{"formula": "LiO4Re", "sg": "Cmcm, orthorhombic", "xc": "r2SCAN", "shear modulus μ [GPa]": 22, "Young's modulus [GPa]": 52}
{"formula": "Ag9Li3Te2", "sg": "P-3, trigonal", "case": "neutral vacancy on the Li sublattice", "xc": "r2SCAN", "M_tot(with vacancy) − M_tot(pristine) [μ_B]": 0.00}
{"formula": "Co3Ni2Pt", "sg": "C2/m", "xc": "r2SCAN", "largest atom-resolved magnetic moment [μ_B]": 2.01, "magnetisation μ0M [T]": 1.26, "spin polarization ratio at the Fermi energy (absolute value) [%]": 58, "energy gain of the FM state over the most stable alternative spin configuration [meV per magnetic atom]": 15}
{"formula": "As6Ca6Cu3Li2Ni", "sg": "P-62m, hexagonal", "xc": "BEEF-vdW", "ρ_calc [g/cc]": 4.23, "energy relative to competing phases [meV per atom]": 37, "N(EF) [per eV per atom]": 0.23}